When Tutton salt Tl$_{2}$Ni(SeO$_{4}$)$_{2}$·6H$_{2}$O is calculated with r²SCAN+U, the Pugh's ratio B/G is 3.04, the v$_{l}$ is 3.13 km/s, the speed of sound (transverse waves) is 1.50 km/s, the mean sound velocity v$_{m}$ is 1.69 km/s, the T$_{Debye}$ is 223 K and the κ$_{min}$ is 0.68 W m-1 K-1.
When La$_{2}$I$_{5}$ (P2$_{1}$/m, #11) is calculated with r²SCAN+rVV10, the Pugh's ratio B/G is 1.62, the v$_{l}$ is 2.59 km/s, the speed of sound (transverse waves) is 1.50 km/s, the mean sound velocity v$_{m}$ is 1.67 km/s, the T$_{Debye}$ is 145 K and the κ$_{min}$ is 0.27 W m-1 K-1.
We ran r²SCAN+U on Na$_{2}$CuMnF$_{8}$ (C2/m, #12) and found that its Pugh's ratio B/G is 2.69, its v$_{l}$ is 4.47 km/s, its speed of sound (transverse waves) is 2.23 km/s, its mean sound velocity v$_{m}$ is 2.50 km/s, its T$_{Debye}$ is 320 K and its κ$_{min}$ is 0.92 W m-1 K-1.
We ran r²SCAN+rVV10 on SrAuSb (P6$_{3}$/mmc, #194) (remark: metallic, and in good metals electrons carry most of the heat) and found that its Pugh's ratio B/G is 1.75, its v$_{l}$ is 3.53 km/s, its speed of sound (transverse waves) is 2.01 km/s, its mean sound velocity v$_{m}$ is 2.23 km/s, its T$_{Debye}$ is 220 K and its κ$_{min}$ is 0.46 W m-1 K-1.
When GaSe$_{2}$ (P$\bar{1}$, #2) is calculated with r²SCAN+rVV10, the Pugh's ratio B/G is 2.22, the v$_{l}$ is 2.94 km/s, the speed of sound (transverse waves) is 1.56 km/s, the mean sound velocity v$_{m}$ is 1.74 km/s, the T$_{Debye}$ is 175 K and the κ$_{min}$ is 0.39 W m-1 K-1.
When Th$_{2}$Ru$_{6}$C$_{5}$ (P4/mbm, #127) is calculated with r2SCAN meta-GGA (remark: metallic, and in good metals electrons carry most of the heat), the Pugh's ratio B/G is 2.11, the v$_{l}$ is 6.21 km/s, the speed of sound (transverse waves) is 3.34 km/s, the mean sound velocity v$_{m}$ is 3.73 km/s, the T$_{Debye}$ is 469 K and the κ$_{min}$ is 1.3 W m-1 K-1.
We ran r2SCAN meta-GGA on HfPd6Al (P4/mmm) (remark: metallic, and in good metals electrons carry most of the heat) and found that its Pugh's ratio B/G is 2.53, its v$_{l}$ is 4.97 km/s, its speed of sound (transverse waves) is 2.53 km/s, its mean sound velocity v$_{m}$ is 2.83 km/s, its T$_{Debye}$ is 341 K and its κ$_{min}$ is 0.91 W m-1 K-1.
We ran r2SCAN meta-GGA on Pd$_{5}$Ag$_{2}$Bi (I4/mmm, #139) (remark: metallic, and in good metals electrons carry most of the heat) and found that its Pugh's ratio B/G is 3.73, its v$_{l}$ is 4.00 km/s, its speed of sound (transverse waves) is 1.78 km/s, its mean sound velocity v$_{m}$ is 2.01 km/s, its T$_{Debye}$ is 234 K and its κ$_{min}$ is 0.65 W m-1 K-1.
When Zr$_{3}$NiIrPdAl$_{3}$ (P$\bar{6}$, #174) is calculated with r2SCAN meta-GGA (remark: metallic, and in good metals electrons carry most of the heat), the Pugh's ratio B/G is 2.26, the v$_{l}$ is 5.64 km/s, the speed of sound (transverse waves) is 2.97 km/s, the mean sound velocity v$_{m}$ is 3.32 km/s, the T$_{Debye}$ is 385 K and the κ$_{min}$ is 0.98 W m-1 K-1.
When CaUO$_{2}$(SeO$_{3}$)$_{2}$ (P$\bar{1}$, #2) is calculated with r2SCAN meta-GGA, the Pugh's ratio B/G is 1.74, the v$_{l}$ is 3.66 km/s, the speed of sound (transverse waves) is 2.09 km/s, the mean sound velocity v$_{m}$ is 2.32 km/s, the T$_{Debye}$ is 278 K and the κ$_{min}$ is 0.71 W m-1 K-1.
We ran r2SCAN meta-GGA on Ba$_{3}$AgZn$_{3}$ (C2/m, #12) (remark: metallic, and in good metals electrons carry most of the heat) and found that its Pugh's ratio B/G is 5.03, its v$_{l}$ is 2.37 km/s, its speed of sound (transverse waves) is 0.94 km/s, its mean sound velocity v$_{m}$ is 1.07 km/s, its T$_{Debye}$ is 99 K and its κ$_{min}$ is 0.23 W m-1 K-1.
We ran r²SCAN+rVV10 on C15H10AgN5O4 (P21) and found that its Pugh's ratio B/G is 3.27, its v$_{l}$ is 3.49 km/s, its speed of sound (transverse waves) is 1.63 km/s, its mean sound velocity v$_{m}$ is 1.83 km/s, its T$_{Debye}$ is 250 K and its κ$_{min}$ is 0.79 W m-1 K-1.
We ran r2SCAN meta-GGA on V6RhSi (Pm-3) (remark: metallic, and in good metals electrons carry most of the heat) and found that its Pugh's ratio B/G is 2.09, its v$_{l}$ is 7.18 km/s, its speed of sound (transverse waves) is 3.88 km/s, its mean sound velocity v$_{m}$ is 4.33 km/s, its T$_{Debye}$ is 547 K and its κ$_{min}$ is 1.5 W m-1 K-1.
When MnFe$_{5}$ (Cmmm, #65) is calculated with r2SCAN meta-GGA (remark: metallic, and in good metals electrons carry most of the heat), the Pugh's ratio B/G is 2.36, the v$_{l}$ is 5.57 km/s, the speed of sound (transverse waves) is 2.90 km/s, the mean sound velocity v$_{m}$ is 3.25 km/s, the T$_{Debye}$ is 419 K and the κ$_{min}$ is 1.2 W m-1 K-1.
We ran r2SCAN meta-GGA on LaCoGe (P4/nmm, #129) (remark: metallic, and in good metals electrons carry most of the heat) and found that its Pugh's ratio B/G is 1.80, its v$_{l}$ is 3.91 km/s, its speed of sound (transverse waves) is 2.21 km/s, its mean sound velocity v$_{m}$ is 2.45 km/s, its T$_{Debye}$ is 264 K and its κ$_{min}$ is 0.61 W m-1 K-1.
When C$_{2}$H$_{4}$N$_{3}$O$_{4}$PZn (Pca2$_{1}$, #29) is calculated with r²SCAN+rVV10, the Pugh's ratio B/G is 2.79, the v$_{l}$ is 4.59 km/s, the speed of sound (transverse waves) is 2.26 km/s, the mean sound velocity v$_{m}$ is 2.54 km/s, the T$_{Debye}$ is 346 K and the κ$_{min}$ is 1.1 W m-1 K-1.
When CaPdSi$_{3}$ (I4mm, #107) is calculated with r2SCAN meta-GGA (remark: metallic, and in good metals electrons carry most of the heat), the Pugh's ratio B/G is 2.55, the v$_{l}$ is 5.89 km/s, the speed of sound (transverse waves) is 2.99 km/s, the mean sound velocity v$_{m}$ is 3.35 km/s, the T$_{Debye}$ is 383 K and the κ$_{min}$ is 0.98 W m-1 K-1.
When Co$_{2}$As (dicobalt arsenide) (Amm2, #38) is calculated with r2SCAN meta-GGA (remark: metallic, and in good metals electrons carry most of the heat), the Pugh's ratio B/G is 2.42, the v$_{l}$ is 5.48 km/s, the speed of sound (transverse waves) is 2.83 km/s, the mean sound velocity v$_{m}$ is 3.17 km/s, the T$_{Debye}$ is 411 K and the κ$_{min}$ is 1.2 W m-1 K-1.
We ran r²SCAN+U on Mn$_{6}$(PO$_{4}$)$_{4}$·H$_{2}$O (Cc, #9) and found that its Pugh's ratio B/G is 2.85, its v$_{l}$ is 6.49 km/s, its speed of sound (transverse waves) is 3.17 km/s, its mean sound velocity v$_{m}$ is 3.56 km/s, its T$_{Debye}$ is 470 K and its κ$_{min}$ is 1.4 W m-1 K-1.
We ran r2SCAN meta-GGA on Rh$_{2}$AlSi (Cmcm, #63) (remark: metallic, and in good metals electrons carry most of the heat) and found that its Pugh's ratio B/G is 2.77, its v$_{l}$ is 6.18 km/s, its speed of sound (transverse waves) is 3.05 km/s, its mean sound velocity v$_{m}$ is 3.43 km/s, its T$_{Debye}$ is 429 K and its κ$_{min}$ is 1.2 W m-1 K-1.
We ran r²SCAN+rVV10 on BaAg2SiTeSe3 (P1) and found that its Pugh's ratio B/G is 2.37, its v$_{l}$ is 3.16 km/s, its speed of sound (transverse waves) is 1.64 km/s, its mean sound velocity v$_{m}$ is 1.83 km/s, its T$_{Debye}$ is 182 K and its κ$_{min}$ is 0.40 W m-1 K-1.
When ScZr$_{5}$Ru$_{4}$ (P4/mmm, #123) is calculated with r2SCAN meta-GGA (remark: metallic, and in good metals electrons carry most of the heat), the Pugh's ratio B/G is 1.96, the v$_{l}$ is 5.22 km/s, the speed of sound (transverse waves) is 2.88 km/s, the mean sound velocity v$_{m}$ is 3.21 km/s, the T$_{Debye}$ is 360 K and the κ$_{min}$ is 0.87 W m-1 K-1.
When Y$_{4}$ZnC$_{2}$Bi (P$\bar{6}$m2, #187) is calculated with r2SCAN meta-GGA (remark: metallic, and in good metals electrons carry most of the heat), the Pugh's ratio B/G is 1.78, the v$_{l}$ is 4.67 km/s, the speed of sound (transverse waves) is 2.65 km/s, the mean sound velocity v$_{m}$ is 2.94 km/s, the T$_{Debye}$ is 313 K and the κ$_{min}$ is 0.71 W m-1 K-1.
When C$_{14}$H$_{12}$CoF$_{2}$O$_{6}$ (P2$_{1}$/c, #14) is calculated with r²SCAN+rVV10, the Pugh's ratio B/G is 2.54, the v$_{l}$ is 3.92 km/s, the speed of sound (transverse waves) is 1.99 km/s, the mean sound velocity v$_{m}$ is 2.23 km/s, the T$_{Debye}$ is 312 K and the κ$_{min}$ is 0.97 W m-1 K-1.